1. AuCuSb in F-43m: MS2 density of states N(E) averaged over approximately E_F ± 0.2 eV 0.329 states/eV per atom, mean carrier speed at the Fermi energy 9.673 10⁵ m/s
2. Ga2In in I4/mmm, no. 139: WC density of states N(E) averaged over approximately E_F ± 0.2 eV 0.378 states/eV per atom, mean carrier speed at the Fermi energy 11.62 10⁵ m/s
3. Sn2Pb2SeTe3 in C2/m, no. 12: vdW-DF3-opt1 (remark: doubtful: it includes the strain energy of another functional's geometry) ΔE_f -0.38 eV atom⁻¹
4. Al4As3Sb in R3m, no. 160, +2% axial strain along [0001] at fixed cross-section: HSEsol computed band-gap energy 1.12 eV